compound, symmetry, method, mh* (Fröhlich model) [m0], electron Fröhlich mass [m0]
Sc2O2BrCl, Pmm2, r²SCAN, 3.0, 3.0
CuAu-I ordered InGaAs₂, P4̄m2, r²SCAN, 0.25, 0.029
HfGeO4, I41/a, r²SCAN, 4.0, 0.91
IrN2, P21/c, r²SCAN, 0.48, 2.0
C-type lutetium pyrosilicate, -, r²SCAN, 3.7, 0.48
BaTi₄O₉ (barium tetratitanate), Pmmn, r²SCAN, 6.0, 3.0
β-silicon nitride, -, r²SCAN, 1.1, 0.66
β-ZnP2, P21/c, r²SCAN, 0.67, 0.37
Ga4AsP3, P-43m, r²SCAN, 0.43, 0.33
Sr₂MgWO₆ (strontium magnesium tungstate), I4/m, r²SCAN, 2.9, 1.6
MgCdO2, R-3m, r²SCAN, 1.9, 0.26
S3 Se1 Zn4, P4̄3m, r²SCAN, 0.73, 0.18